## Ag$_2$BeSiS$_4$ [I$\bar{4}$]
HSE06 (on a learned potential's structures, which DFT didn't relax again where its forces were small, with any size correction from that potential's own relaxations, and in HSE06's lattice) results
migration barrier for Ag by vacancies in all three directions, by HSE06: 0.317 eV

## Ag$_2$GeS$_3$ [Cmc2$_1$]
HSE06 (on a learned potential's structures, which DFT didn't relax again where its forces were small, with any size correction from that potential's own relaxations, and in HSE06's lattice) results
migration barrier for Ag by vacancies in all three directions, by HSE06: 0.369 eV